{"compound": "iridium nickel silicide IrNiSi", "space_group": "F-43m", "method": "LDA", "remark": "doubtful", "DOS(EF) [states/eV per atom]": 0.755}